How well do first-principles methods describe Ti2Fe (Fd-3m)?

Lattice constant a: measured: 11.33 Å | calculated: DFT-PBEsol 11.07 Å